Calculated properties

compound  space group  functional  remark  E_form [eV atom⁻¹]
BaAu₂SiS₃Se  P1  optB88-vdW  doubtful: it includes the strain energy of another functional's geometry  -0.9